Computed values

reaction H2* → 2 H* on Ir(111) precovered with 1.2 (MeCp) per nm², 1.61 nm² of surface per periodic cell; harmonic transition-state theory on optB88-vdW//rev-vdW-DF2 (remark: the same calculation in rev-vdW-DF2 missed its lab check on clean surfaces' barriers; a stray imaginary mode, so a lower structure may lie near; the saddle is mainly another motion than the bond's breaking); log10 of the forward rate constant in s⁻¹ (200 °C): 10.8; log10 of the forward rate constant in s⁻¹ (300 °C): 11.1; log10 of the forward rate constant in s⁻¹ (400 °C): 11.3; log10 of the backward rate constant in s⁻¹ (300 °C, per site at unit coverages): 7.6; log10 of the reaction probability per collision from the gas (300 °C, if the layer doesn't block it): -0.8
gas-phase dissociation ZnEt(SMe) → Zn(SMe) + C2H5; ωB97M-V//ωB97X-D3(BJ) (remark: not checked against measurements); bond dissociation energy at 0 K: 2.84 eV
an adatom of K on free-standing monolayer 1T-SnS2; rev-vdW-DF2 (remark: depends on the cell's size; not checked against measurements); formation energy when neutral (from bcc K): -2.03 eV
amorphous In-Zn oxide (In:Zn = 1:2), O atom (bonded to 4 Zn; 3.18 Å from the defect) at an O vacancy holding two H (charge +2; as one H on metal and a hydroxyl; the missing O was bonded to 2 In and 2 Zn; nearest metals Zn at 1.9 Å, In at 2.0 Å, In at 2.3 Å, Zn at 3.0 Å and Zn at 3.5 Å); r²SCAN (remark: not checked against measurements; a learned potential made the glass; without the cell's charged background, about 0.2 eV higher per unit of positive charge; with the core hole its sign may differ); initial-state O 1s binding-energy shift (relative to its element's mean in the defect-free film): 0.62 eV; initial-state O 1s binding-energy shift (relative to the same atom without the defect): 0.23 eV